Q: What does hybrid DFT (HSE06) give for trigonal Ga$_4$Al$_2$P$_5$Sb (space group P3m1)?
A: The bulk modulus is 80 GPa.

Q: What does PET-MAD-S 1.6 (machine-learned potential) give for Zn2SnSiSb3P (space group P1)?
A: The bulk modulus is 54 GPa.

Task: estimate the DFT (PBEsol) result for orthorhombic Ta$_2$MoCu$_6$Al$_3$ (space group Cmmm).
Answer: bulk modulus 173 GPa

Task: estimate the PET-OMat-S (machine-learned potential) result for tetragonal BiSeO (space group I4/mmm).
Answer: bulk modulus 68 GPa

Q: What does DFT-LDA give for cubic HfRu$_2$In (space group Fm-3m)?
A: The bulk modulus is 220 GPa.

Task: estimate the hybrid DFT (HSE06) result for trigonal RuAl$_5$ (space group P-3m1).
Answer: bulk modulus 107 GPa

Task: estimate the DFT (PBEsol) result for tetragonal LaCu$_2$Zn$_2$B (space group P4/mmm).
Answer: bulk modulus 108 GPa

Q: What does DFT (PBEsol) give for tetragonal Ru$_3$ZnSi$_2$ (space group P4/mmm)?
A: The bulk modulus is 242 GPa.

Q: What does DFT (PBEsol) give for La2TaNbSe8 (space group C2)?
A: The bulk modulus is 62 GPa.

Task: estimate the PET-OMat-S (machine-learned potential) result for orthorhombic K$_4$Na$_2$Li$_2$Te$_3$Se (space group Fmm2).
Answer: bulk modulus 18 GPa

Task: estimate the SevenNet-0 (machine-learned potential) result for monoclinic Zr$_3$TiNb$_2$N$_6$ (space group C2/m).
Answer: bulk modulus 289 GPa

Q: What does DFT (PBEsol) give for tetragonal CuTiGe (space group I4/mmm)?
A: The bulk modulus is 150 GPa.

Q: What does PET-OMat-S (machine-learned potential) give for rhombohedral CaZn$_3$O$_4$ (space group R-3m)?
A: The bulk modulus is 144 GPa.

Q: What does hybrid DFT (HSE06) give for tetragonal ZrCu$_2$Sn$_2$ (space group I4/mmm)?
A: The bulk modulus is 100 GPa.

Task: estimate the PET-OMAD-S (machine-learned potential) result for rhombohedral Sn$_7$S$_3$Se$_4$ (space group R3m).
Answer: bulk modulus 55 GPa

Q: What does hybrid DFT (HSE06) give for orthorhombic La$_2$PdSi$_3$ (space group Pmm2)?
A: The bulk modulus is 95 GPa.